First-principles data

cubic Al (aluminum) [Fm-3m, No. 225], Ru_Al + O_i defect complex, supercell size: 108 sites
functional: PBEsol on rescaled r²SCAN geometries
remark: not checked against measurements; takes r2SCAN's k-mesh correction, which is too large for this functional; may not be converged with the k-mesh
binding energy of the lowest-energy configuration found (positive = attractive): 0.074 eV

one Ga atom on free-standing graphene with a divacancy rebuilt as three pentagons and three heptagons
functional: rev-vdW-DF2 on r²SCAN+rVV10 geometries
remark: the same calculation in r2SCAN+rVV10 missed its lab check
−ΔE_ads at the most stable site, relative to the free atom: 2.34 eV
saddle-point energy for passing through, measured from the free-atom limit: 3.23 eV
energy at the most stable site relative to an adatom on the pristine sheet: -1.32 eV
E_TS for penetration vs. adatom on the pristine sheet: 4.24 eV

cubic Cu (copper) [Fm-3m, No. 225], Mn_Cu + N_i defect complex, 108-site supercell, pair separation 1.85 Å, 4 common host neighbors, N coordinated by 5 Cu
functional: RPBE on rescaled r²SCAN geometries
remark: not checked against measurements
binding energy E_b (positive values indicate an attractive interaction): 0.664 eV

Li single atom on pristine 1T-phase ZrS2 monolayer, free-standing
functional: r²SCAN+rVV10
remark: this method missed its lab check
−ΔE_ads at the most stable site, relative to the free atom: 3.06 eV
energy relative to bulk Li at its deepest site: -1.44 eV

single Cr atom on freestanding 1T-SnS2 monolayer with one S vacancy in the top S layer
functional: RPBE on r²SCAN+rVV10 geometries
remark: the same calculation in r2SCAN+rVV10 missed its lab check; a lower state that displaces an atom of the sheet isn't counted
−ΔE_ads at the most stable site, relative to the free atom: 3.93 eV
energy at the most stable site relative to an adatom on the pristine sheet: -1.00 eV

one Cr atom on suspended graphene with a C mono-vacancy under 6% tensile biaxial strain
functional: HSE06+rVV10 on r²SCAN+rVV10 geometries
remark: the same calculation in r2SCAN+rVV10 missed its lab check
−ΔE_ads at the most stable site, relative to the free atom: 6.84 eV
saddle-point energy for passing through, measured from the free-atom limit: -5.82 eV
energy at the most stable site relative to an adatom on the pristine sheet: -6.12 eV
E_TS for penetration vs. adatom on the pristine sheet: -5.10 eV

cubic Ag (silver) [Fm-3m, No. 225], In_Ag–Rh_Ag defect pair, separated by 2.74 Å, their lattice sites by 2.90 Å, 4 host atoms adjacent to both, 108-site supercell
functional: PBEsol on rescaled r²SCAN geometries
remark: the same calculation in r2SCAN missed its lab check on indium's pairs in Cu and Ag
binding energy E_b (positive values indicate an attractive interaction): 0.192 eV

one Fe atom on free-standing graphene with a divacancy whose 4 rim atoms are replaced by O
functional: HSE06+rVV10 on r²SCAN+rVV10 geometries
remark: the same calculation in r2SCAN+rVV10 missed its lab check; a lower state that displaces an atom of the sheet isn't counted
−ΔE_ads at the most stable site, relative to the free atom: 1.34 eV
energy at the most stable site relative to an adatom on the pristine sheet: -1.20 eV

single Sn atom on freestanding 1H-MoS2 monolayer with an S divacancy formed by removing the top and bottom S atoms of one column
functional: rev-vdW-DF2 on r²SCAN+rVV10 geometries
remark: the same calculation in r2SCAN+rVV10 missed its lab check
−ΔE_ads at the most stable site, relative to the free atom: 3.02 eV
energy at the most stable site relative to an adatom on the pristine sheet: -1.81 eV

isolated Ni atom on suspended defect-free single-layer h-BN, strained 4% biaxially in tension
functional: RPBE on r²SCAN+rVV10 geometries
remark: the same calculation in r2SCAN+rVV10 missed its lab check
−ΔE_ads at the most stable site, relative to the free atom: 0.72 eV
saddle-point energy for passing through, measured from the free-atom limit: 3.48 eV

individual Pd atom on a free-standing 1H-MoS2 membrane with a defect cut from its upper face by removing one Mo and three S atoms bonded to it
functional: r²SCAN+rVV10
remark: this method missed its lab check
−ΔE_ads at the most stable site, relative to the free atom: 5.06 eV
saddle-point energy for passing through, measured from the free-atom limit: -4.36 eV
energy relative to bulk Pd at its deepest site: -0.62 eV
transition-state energy for passing through the sheet, relative to bulk Pd: 0.08 eV
energy at the most stable site relative to an adatom on the pristine sheet: -2.41 eV
E_TS for penetration vs. adatom on the pristine sheet: -1.71 eV

isolated Al atom on suspended graphene with a 555-777 reconstructed double vacancy
functional: r²SCAN+rVV10
remark: this method missed its lab check
−ΔE_ads at the most stable site, relative to the free atom: 2.61 eV
saddle-point energy for passing through, measured from the free-atom limit: 1.37 eV
energy relative to bulk Al at its deepest site: 1.13 eV
transition-state energy for passing through the sheet, relative to bulk Al: 5.11 eV
energy at the most stable site relative to an adatom on the pristine sheet: -1.53 eV
E_TS for penetration vs. adatom on the pristine sheet: 2.45 eV

Sb adatom on a free-standing GaS monolayer containing a single top-layer S vacancy
functional: HSE06+rVV10 on r²SCAN+rVV10 geometries
remark: the same calculation in r2SCAN+rVV10 missed its lab check; may not be converged
−ΔE_ads at the most stable site, relative to the free atom: 2.96 eV
saddle-point energy for passing through, measured from the free-atom limit: 1.02 eV
energy at the most stable site relative to an adatom on the pristine sheet: -2.74 eV
E_TS for penetration vs. adatom on the pristine sheet: 1.24 eV

one Ru atom on suspended single-layer 1H-MoS2 with one O substituting for S on the upper side
functional: HSE06+rVV10 on r²SCAN+rVV10 geometries
remark: the same calculation in r2SCAN+rVV10 missed its lab check
−ΔE_ads at the most stable site, relative to the free atom: 2.49 eV
saddle-point energy for passing through, measured from the free-atom limit: 0.33 eV
energy at the most stable site relative to an adatom on the pristine sheet: 0.00 eV
E_TS for penetration vs. adatom on the pristine sheet: 2.82 eV

single Pb atom on free-standing graphene with a 3-atom vacancy cluster (trivacancy)
functional: RPBE on r²SCAN+rVV10 geometries
remark: the same calculation in r2SCAN+rVV10 missed its lab check
−ΔE_ads at the most stable site, relative to the free atom: 3.18 eV
saddle-point energy for passing through, measured from the free-atom limit: -0.83 eV
energy at the most stable site relative to an adatom on the pristine sheet: -3.21 eV
E_TS for penetration vs. adatom on the pristine sheet: -0.86 eV

one Ni atom on suspended graphene with a C mono-vacancy under 6% tensile biaxial strain
functional: r²SCAN+rVV10
remark: this method missed its lab check
−ΔE_ads at the most stable site, relative to the free atom: 7.18 eV
energy relative to bulk Ni at its deepest site: -2.33 eV
energy at the most stable site relative to an adatom on the pristine sheet: -5.28 eV